Simulation summary

Crystal; Symmetry; System; Functional; Remark; Electron affinity χ [eV]
W2MoS3Se3; Cm; sheet, 1L; LDA; doubtful; 4.21